Calculated properties

When thermal atomic layer deposition of rhodium on the Rh(111) surface from Rh(Me-amd)(CO)2 and CH3OH (doses: 10 Pa for 2 s then 100 Pa for 10 s, with 5 s purges, Me-amd: N,N'-dimethylacetamidinate) is calculated with a mean-field microkinetic model on optB88-vdW//rev-vdW-DF2 (worse than guessing on published processes) (remark: this model missed its lab check; the model has no sink for the precursor's carbon, so any that stays limits growth; no growth of Rh, with solid C favoured; that may be false, as this functional puts deposition too far uphill), the net Rh growth per cycle (100 °C) is 0.00 atoms/nm² and the net Rh growth per cycle (200 °C) is 0.010 atoms/nm².